{"formula": "amorphous Ga2O3", "case": "Ga atom (neighbours O at 1.80, 1.82, 1.83 and 1.85 Å; nearest metal Ga at 3.01 Å; 4.52 Å from the defect) at interstitial H (charge 0; as unbonded H; nearest metals Ga at 2.4 Å, Ga at 2.7 Å, Ga at 2.8 Å, Ga at 2.9 Å and Ga at 3.0 Å)", "xc": "LAK on r2SCAN geometries", "remark": "a learned potential made the glass; the isotropic part lacks core polarization; this form is never the stable one in HSE06", "a_iso for ⁶⁹Ga [MHz]": 13.9, "smallest-magnitude principal value of the ⁶⁹Ga hyperfine tensor [MHz]": 12.3, "intermediate-magnitude principal value of the ⁶⁹Ga hyperfine tensor [MHz]": 12.5, "largest-magnitude ⁶⁹Ga A-tensor principal component [MHz]": 16.9}
{"formula": "amorphous InGaZnO4", "case": "Ga atom (neighbours O at 1.82, 1.88 and 1.90 Å; nearest metal Zn at 2.80 Å; 3.0 Å from the defect) with the most spin in its sphere at an O vacancy holding one H (charge 0; as H on metal; the missing O was bonded to 2 Ga and 1 Zn; nearest metals Ga at 1.9 Å, Zn at 2.5 Å, Ga at 2.9 Å, Ga at 3.0 Å and In at 3.6 Å)", "xc": "HSE06 on r2SCAN geometries", "remark": "not checked against measurements; a learned potential made the glass; this method's Ga and In couplings were 30 to 70% too small in two measured radicals; the isotropic part lacks core polarization; this form is never the stable one in HSE06", "a_iso for ⁶⁹Ga [MHz]": 2205, "smallest-magnitude principal value of the ⁶⁹Ga hyperfine tensor [MHz]": 2125, "intermediate-magnitude principal value of the ⁶⁹Ga hyperfine tensor [MHz]": 2128, "largest-magnitude ⁶⁹Ga A-tensor principal component [MHz]": 2363}